Nb3PtS8 (space group #164)
functional: GFN1-xTB (tight binding)
remark: doubtful: the cell and its end members may not have kept one structure
ΔE_mix vs. P-3m1 PtS2 and P-3m1 NbS2: -52.30 meV per atom